DFT results

Formula & Symmetry & System & Method & Remark & Result \\
\hline
clean Si(111)-2×2 with adatoms & - & band of the antisymmetric deformation of SiH3 bonded to Si (2 modes per cell) at the reacting site after the step Si2H6(g) → Si2H5* + H* (at an adatom and the nearest rest atom (bare Si and bare Si)), 1.5 nm² cell & r2SCAN+rVV10 & the product may have lower forms & harmonic wavenumber (intensity-weighted mean) 932 cm-1; harmonic wavenumber with D in place of H 670 cm-1 \\
bare Ru(0001) surface & - & reaction C2H5O* + H2O → EtOH + OH* at a full inhibitor layer of ethanol (bound by EtOH → C2H5O* + ½ H2; 5.7 per nm²), cell footprint 1.57 nm², gas pressure set to 10 Pa & transition-state theory on r2SCAN+rVV10 & this method missed its lab check on layers' densities and losses; a barrierless path may exist; includes a rearrangement of the surface & Arrhenius activation energy of the reaction from the adsorbed state (250 °C) 0.07 eV; log10 of the prefactor of the reaction from the adsorbed state in s⁻¹ (250 °C) 12.6; log10 of the rate constant of the reaction from the adsorbed state in s⁻¹ (250 °C) 11.9 \\
ZrN & Fm-3m, no. 225 & copper diffusion via vacancies, N-site substitutional–vacancy pair, vacancy also on the N site & DFT-r2SCAN & - & Bader charge of Cu (in the lowest state) -1.66 e; magnetic moment of Cu (in the lowest state) 0.0 μB; relaxation volume (in the lowest state) 10.8 Å³; shortest Cu-Zr distance (in the lowest state) 2.41 Å \\
reaction CuCl* → Cu* + Cl* on Al-terminated θ-CuAl2(001) precovered with 4.1 CH3 per nm² & - & simulation cell of 1.46 nm² in the surface plane & RPBE//rev-vdW-DF2 & this method puts whole depositions too far uphill; the surface itself rearranges; an adsorbed state may be short-lived; it may split as it lands; an adsorbed atom has sunk below the surface & reaction energy (each species adsorbed separately) -0.62 eV \\
WC & P-6m2, no. 187 & free-standing 1.77 nm thick (10-10) film, asymmetric slab of 14 atomic layers, C-terminated top surface & PBEsol on rescaled r2SCAN geometries & functionals differ widely on its moments & density of states at the Fermi level 0.320 states/(eV atom) \\
glassy Ga2O3 & - & O atom (neighbours Ga at 1.85 Å (which has 3 O), Ga at 1.89 Å (5 O), Ga at 1.99 Å (5 O); 5.03 Å from the defect) at an O vacancy holding two H (charge +1; as one H on metal and a hydroxyl; the missing O was bonded to 3 Ga; nearest metals Ga at 2.0 Å, Ga at 2.2 Å, Ga at 2.6 Å, Ga at 2.7 Å and Ga at 2.9 Å) & LAK on r2SCAN geometries & a learned potential made the glass; this form is never the stable one in HSE06 & net s spin on the atom (in its PAW sphere) 0.007 electrons; net p spin on the atom (in its PAW sphere) 0.050 electrons \\
polar orthorhombic HfO2 & Pca21, no. 29 & Mo_Hf center & DD-RSH-CAM & - & highest stable charge 2 e; lowest stable charge -4 e \\
bare Mo(110) surface & - & bis(tert-butylimido)bis(dimethylamido)molybdenum adsorbed on a full inhibitor layer of bis(dimethylamino)dimethylsilane (bound by SiMe2(NMe2)2 → SiC6H17N2* + ½ H2; 2.0 per nm²), lateral cell area: 1.54 nm² & rev-vdW-DF2//r2SCAN+rVV10 & not checked against measurements & molecular adsorption energy (negative if bound) -0.66 eV \\
gas-phase dissociation CuCp(PMe3) → CuCp + PMe3 & - & - & r2SCAN-D4//ωB97X-D3(BJ) & not checked against measurements & bond dissociation energy at 0 K 2.65 eV \\
the aqueous conversion of [Ti(C2O4)(OH)(H2O)3]⁺ (distorted octahedral, singlet, ligand bound by 2 carboxyl O) to [TiO(C2HO4)(H2O)4]⁺ (octahedral, singlet, ligand bound by 1 carboxyl O, protonated at carboxyl O) & - & balanced by liquid water; ligand, in any protonation state: oxalate & LC-ωPBE-D3(BJ)/SMD//B3LYP-D4 with no outer waters & not checked against measurements & standard Gibbs energy change at 25 °C 5.4 kJ/mol \\
zincblende GeSi & - & Sn_Si center, ordered host, defect in charge state 0 & r2SCAN + T-matrix and Boltzmann transport & this method missed its lab check; the real, disordered material conducts heat much less well & threshold defect concentration (lowering the lattice thermal conductivity at 300 K by 10%) 2.4e+18 cm⁻³; threshold defect concentration (lowering the lattice thermal conductivity at 300 K by 50%) 5.4e+19 cm⁻³ \\
the reaction CH2N* → CH2* + N* on Ir(111) & - & - & harmonic transition-state theory on RPBE//rev-vdW-DF2 & - & log10 of the forward rate constant in s⁻¹ (200 °C) -2.5; log10 of the forward rate constant in s⁻¹ (300 °C) 0.3; log10 of the forward rate constant in s⁻¹ (400 °C) 2.3; log10 of the backward rate constant in s⁻¹ (300 °C, per site at unit coverages) 0.6 \\
gas-phase DEA channel Al(OAc)2 + e⁻ → Al(OAc) + OAc⁻ & - & - & B2GP-PLYP-D3(BJ)//ωB97X-D3(BJ) & not checked against measurements & thermochemical threshold energy at 0 K 0.70 eV \\
low-density amorphous InGaZnO4 (5.53 g/cm³) with one O atom replaced by N & - & n-type limit (E_F at the CBM), chemical potentials set by ½N2 and ½O2, original first shell of the O site: Zn at 1.96 Å, In at 2.05 and 2.07 Å & HSE06 (relaxed in HSE06) & a learned potential made the glass; not checked against measurements, and a related check on crystals missed; one site in one model & formation energy (charge 0) 4.36 eV; formation energy (charge -1) 3.75 eV \\
α-cristobalite SiO2(101) with 4.9 single silanols per nm² & - & F atom (in FXe; bonded to Xe) of reacted XeF2 (split into FHOXe (with OH from the slab, with no bond to the surface) and F (on Si)), coverage 0.61 per nm² & r2SCAN ΔSCF on r2SCAN+rVV10 geometries & its lab check passed, but had no case like this; other products may be lower & core-level F 1s binding energy (from the vacuum level of the adsorbate-free surface, calibrated to one measured line) 689.62 eV \\
the gas-phase reaction Mg(nacnac)2 → Mg(nacnac) + nacnac & - & nacnac: N,N'-dimethyl-2,4-pentanediiminato & PBE0-D3(BJ) & not checked against measurements & bond dissociation enthalpy at 298 K 447.9 kJ/mol; reaction entropy at 298 K and 1 bar 219 J/(mol K) \\